According to r2SCAN+U, triclinic Co₃(AsO₄)₂ in P1̄ has a largest atomic moment of 2.58 μB, a magnetisation of 0.00 T and a lead of parallel spins over the best other order of -11 meV per magnetic atom.